Simulation summary

beta-magnesium molybdate(010) (C2/m, monoclinic), 2 O (out of 6 O) termination above Mg, half a plane of Mo, 4 O (out of 6 O) and Mg2Mo2O4, from the bulk band edges
functional: HSE06
electron affinity: 2.91 eV

LaAgW2O8 (C2/m), (110) surface, ending in O over O and LaAgO2, from the bulk band edges
functional: r²SCAN
electron affinity: 3.19 eV

monoclinic aluminum orthoniobate (C2/m, monoclinic), Mg at the Al position (Mg(Al))
functional: DD-RSH-CAM
remark: further charges may be stable
transition level above valence band (0/-1): 2.57 eV
transition level below conduction band (0/-1): 3.66 eV

Ag2HgGeS4 (I-42m), Ge vacancy
functional: HSE06
remark: further charges may be stable
transition level above valence band (+2/0): 0.97 eV
transition level below conduction band (+2/0): 0.26 eV

CaLaBiFeO6 (Pc), (010) surface, ending in O over O and CaO
functional: r²SCAN
moment within spheres of topmost atoms (Fe): 3.59 μB

YAlTeO6 (P-31c), Cr on Te's site
functional: HSE06
remark: further charges may be stable
transition level above valence band (+1/0): 1.34 eV
transition level below conduction band (+1/0): 4.29 eV
transition level above valence band (0/-1): 1.68 eV
transition level below conduction band (0/-1): 3.95 eV
transition level above valence band (-1/-2): 2.65 eV
transition level below conduction band (-1/-2): 2.99 eV

BaSrO2 (R-3m), interstitial O, in the growth that favours it most
functional: r2SCAN with HSE06 band edges
formation energy with Fermi level at valence band top (charge +2): 1.58 eV
formation energy with Fermi level at valence band top (charge +1): 1.27 eV
formation energy with Fermi level at valence band top (charge 0): 1.16 eV
formation energy with Fermi level at valence band top (charge -1): 4.19 eV
formation energy with Fermi level at valence band top (charge -2): 6.35 eV

Gd0.875Ca0.125TiO3 (Pnma, orthorhombic), disordered solid solution
functional: r2SCAN+U
mean nearest neighbour distances (Gd–O): 2.47 Å
mean nearest neighbour distances (Ca–O): 2.51 Å

C14H8Cu2N6O (C2/c, monoclinic), missing O atom (v(O))
functional: DD-RSH-CAM
transition level above valence band (0/-1): 2.39 eV
transition level below conduction band (0/-1): 1.29 eV

CsGdSiS4 (P212121), (001) surface, ending in Cs over S, from the bulk band edges
functional: HSE06
electron affinity: 0.50 eV

Ga8As7P (F-43m, cubic), native P interstitial (P(i))
functional: r2SCAN with HSE06 band edges
zero phonon line (hole capture at charge -1): 0.88 eV
relaxation energy (hole capture at charge -1): 0.23 eV
mean phonon energy (hole capture at charge -1): 29 meV
lower bound on the Huang Rhys factor (hole capture at charge -1): 7.9
classical barrier to nonradiative capture (hole capture at charge -1): 0.46 eV
emission peak if radiative (hole capture at charge -1): 0.65 eV

CdInAsS (R3m, rhombohedral), N at the S position (N(S))
functional: r2SCAN+rVV10 with HSE06 band edges
transition level above valence band (0/-1): 0.04 eV
transition level below conduction band (0/-1): 0.88 eV

Zr4CN3(210) (Pm-3m, cubic), ZrN (out of Zr2CN) termination above Zr2N2
functional: r²SCAN
work function: 2.31 eV

γ-orthorhombic elemental boron(001), B termination above B and 3 B
functional: r²SCAN
empty surface states below conduction bottom: 0.81 eV
tensile surface stress averaged over directions: -2.2 N/m

Ca2IrAl (R3m, rhombohedral)
functional: r2SCAN+rVV10
layer strain when freed: 1.0 %
layer spacing in the crystal: 7.42 Å
shortest contact between layers: 4.25 Å

orthorhombic lanthanum gallium oxide, missing Ga atom (v(Ga))
functional: r2SCAN with HSE06 band edges
remark: further charges may be stable
transition level above valence band (+1/-2): 1.25 eV
transition level below conduction band (+1/-2): 4.17 eV
transition level above valence band (-2/-3): 1.34 eV
transition level below conduction band (-2/-3): 4.07 eV

AgTaO(SeO3)2(310) (Cmcm, orthorhombic), OSe (out of O2Se) termination above 2 O, half a plane of Ag, Se, 2 O, O (out of O2Se) and Ta2O2, from the bulk band edges
functional: r2SCAN+rVV10
electron affinity: 2.94 eV

GdAgSe2 (I41md), (100) surface, ending in GdAgSe2 over GdAgSe2
functional: r2SCAN+rVV10
moment within spheres of topmost atoms (Gd): 6.97 μB

Na2Ba2UO2S4 (P-1, triclinic), K at the Ba position (K(Ba))
functional: r2SCAN with HSE06 band edges
remark: further charges may be stable
zero phonon line (electron capture at charge 0): 1.84 eV
relaxation energy (electron capture at charge 0): 0.67 eV
mean phonon energy (electron capture at charge 0): 29 meV
lower bound on the Huang Rhys factor (electron capture at charge 0): 23.4
classical barrier to nonradiative capture (electron capture at charge 0): 0.50 eV
emission peak if radiative (electron capture at charge 0): 1.17 eV

K3OI (Pm-3m), Ba on K's site
functional: r2SCAN+rVV10 with HSE06 band edges
transition level above valence band (+1/0): 2.30 eV
transition level below conduction band (+1/0): 0.08 eV

CdAlAsSe (R3m), As vacancy
functional: r2SCAN+rVV10 with HSE06 band edges
remark: further charges may be stable
unpaired electrons (charge +3): 0.00
unpaired electrons (charge +1): 0.00
unpaired electrons (charge 0): 1
unpaired electrons (charge -1): 0.00
unpaired electrons (charge -2): 1

dipotassium tetrabromopalladate (K2PdBr4) (P4/mmm, tetragonal), (111) face, Br termination above K2PdBr2
functional: r2SCAN+rVV10
tensile surface stress averaged over directions: 0.1 N/m

Bi12GeO20 (I23), (100) surface, ending in half a plane of O over 2 O
functional: r²SCAN
calculated gap at face: 2.94 eV

Zr3O3N2 (Cm, monoclinic), vanadium at the Zr position, 2a site at x = 0.67, y = 0, z = 0.19, growth conditions giving the lowest defect formation energy
functional: r2SCAN with HSE06 band edges
remark: further charges may be stable
formation energy with Fermi level in mid gap: 2.39 eV